First-principles data

crystal & system & functional & remark & result \\
\hline
the reaction MoF6* → MoF5* + F* on Si-terminated tetragonal MoSi2(112) & - & RPBE//rev-vdW-DF2 & the saddle is mainly another motion than the bond's breaking & activation barrier relative to the adsorbed reactant 0.40 eV; transition-state energy relative to the gas-phase reactant -1.52 eV \\
Al(CH3)* dissociation into Al* and CH3* on Cu(111) & - & r2SCAN+rVV10//rev-vdW-DF2 & the same calculation in rev-vdW-DF2 missed its lab check & activation barrier relative to the adsorbed reactant 1.59 eV \\
loss of one H atom from adsorbed CH3 to the surface, forming CH2* and H*, on Si-terminated WSi2(112) in the tetragonal phase & - & r2SCAN+rVV10//rev-vdW-DF2 & the same calculation in rev-vdW-DF2 missed its lab check; the surface itself rearranges & activation barrier relative to the adsorbed reactant 1.56 eV \\
the reaction Ru(EtCp)(dmpd)* → Ru(cyclo[C(CHCH3)CHCHCHCH])(dmpd)* + H* on Ru(0001) & dmpd: 2,4-dimethylpentadienyl & optB88-vdW//rev-vdW-DF2 & the same calculation in rev-vdW-DF2 missed its lab check; an adsorbed state has a lower form, perhaps behind a barrier & activation barrier relative to the adsorbed reactant 0.43 eV \\
elementary step AlH2(N(CH3)3)* → AlH(N(CH3)3)* + H* over the Al/Ir-terminated IrAl(110) slab & - & r2SCAN+rVV10//rev-vdW-DF2 & the same calculation in rev-vdW-DF2 missed its lab check; a bond is so stretched that an adsorbate may be little more than its pieces & activation barrier relative to the adsorbed reactant 0.22 eV \\
H-transfer step from adsorbed CH3CH2C(O)CHCHCHCHCH to the Mo(110) surface, CH3CH2C(O)CHCHCHCHCH* → CH3CH2C(O)CHCHCCHCH* + H* & - & RPBE//rev-vdW-DF2 & - & activation barrier relative to the adsorbed reactant 0.43 eV \\
loss of one Br atom from adsorbed SiBrI to the surface, forming SiI* and Br*, on Si-terminated TiSi2 (C54) (111) & - & optB88-vdW//rev-vdW-DF2 & the same calculation in rev-vdW-DF2 missed its lab check; the saddle has no imaginary mode on a rigid slab & activation barrier relative to the adsorbed reactant 0.46 eV \\
H-transfer step from adsorbed CH3CH2C to the Rh(211) surface, CH3CH2C* → CH3CHC* + H* & - & rev-vdW-DF2 & this method missed its lab check & activation barrier relative to the adsorbed reactant 0.59 eV \\